Computed values

r2SCAN+rVV10 and r2SCAN gives MgZnTe2 (space group Pmn21) a dominant Raman mode frequency of 71 1/cm, an area percentage of the strongest Raman peak of 34, an absolute Raman efficiency of the dominant peak of 49 ×10⁻⁹ per cm per sr, a Raman scattering efficiency dS/dΩ summed over all modes of 150 ×10⁻⁹ per cm per sr and a mean ε∞ of 6.23.
r2SCAN predicts that SrScSi4N7 (space group P63mc) has a dominant Raman mode frequency of 826 1/cm, an area percentage of the strongest Raman peak of 20, an absolute Raman efficiency of the dominant peak of 47 ×10⁻⁹ per cm per sr, a Raman scattering efficiency dS/dΩ summed over all modes of 230 ×10⁻⁹ per cm per sr and a mean ε∞ of 4.91.
r2SCAN gives AlSrSiN₃ (space group P2₁) a dominant Raman mode frequency of 281 1/cm, an area percentage of the strongest Raman peak of 17, an absolute Raman efficiency of the dominant peak of 26 ×10⁻⁹ per cm per sr, a Raman scattering efficiency dS/dΩ summed over all modes of 160 ×10⁻⁹ per cm per sr and a mean ε∞ of 4.56.
r2SCAN gives anhydrite III (CaSO₄) (space group P6₄22) a dominant Raman mode frequency of 1020 1/cm, an area percentage of the strongest Raman peak of 49, an absolute Raman efficiency of the dominant peak of 68 ×10⁻⁹ per cm per sr, a Raman scattering efficiency dS/dΩ summed over all modes of 140 ×10⁻⁹ per cm per sr and a mean ε∞ of 2.34. When CaSO4 (anhydrite, Cmcm) is measured, the electronic permittivity is 2.5 (polycrystal, at optical frequencies).